Compound & System & Method & Remark & Harmonic ν(O-H) [cm^-1] & O–H bond distance [Å] & net Bader charge of H [e] \\
\hline
H interstitial in amorphous In-Sc-O (In:Sc = 5:1) & charge -1 (hydroxyl), O–In bond lengths 2.15 and 2.27 Å, H to next O 1.77 Å & r2SCAN & a learned potential made the glass; this method's wavenumbers just missed their lab check & 3410 & 0.980 & 0.58 \\